DFT results

With N12, we obtain for MgCeNi2P2 (space group P-3m1) (remark: doubtful: it relaxed to a cell whose proportions differ from the given one's by over 8%) a formation energy of -1.0 eV/atom.
Calculations on ThCuPO (space group P4/nmm, tetragonal) with r2SCAN meta-GGA yield a formation energy of -2.2 eV/atom.
Calculations on CdBe4SSe4 (space group R3m) with PET-OMat-S (machine-learned potential) yield a formation energy of -0.7 eV/atom.
With r2SCAN meta-GGA, we obtain for CaSrSTe (space group R3m, rhombohedral) a formation energy of -2.2 eV/atom.
With RPA@r2SCAN, we obtain for Sr2N (space group R-3m) a formation energy of -0.6 eV/atom.
With DFT-LDA, we obtain for Sn2GeSeTe2 (space group P3m1) (remark: doubtful: it includes the strain energy of another functional's geometry) a formation energy of -0.2 eV/atom.
Calculations on K2Mg2SbBi (space group P4mm, tetragonal) with HSE06 hybrid DFT yield a formation energy of -0.6 eV/atom.
With r2SCAN meta-GGA, we obtain for BiAgSe2 (space group P-42_1m, tetragonal) a formation energy of -0.3 eV/atom. In the lab, BiAgSe2 (P-3m1) shows a formation enthalpy of -94.1 kJ/mol, or -0.244 eV/atom (298 K, EMF).